Computed values

We ran r2SCAN on the Cl_S-V_S complex in sphalerite (zinc(II) sulfide) (charge +1) (remark: such values missed their lab check, which had only other elements) and found that its ΔEB(Zn 2p) w.r.t. perfect bulk (initial-state approx., 1 atom, 4.2 Å from defect center) is 0.56 eV, its ΔEB(Zn 2p) w.r.t. perfect bulk (initial-state approx., 1 atom, 4.5 Å from defect center) is 0.91 eV, its initial-state contribution to the S 2p XPS binding-energy shift from the pristine crystal, averaged over 2 atoms 4.9 Å from the defect centre is 0.30 eV and its ΔEB(S 2p) w.r.t. perfect bulk (initial-state approx., 1 atom, 5.1 Å from defect center) is 0.47 eV.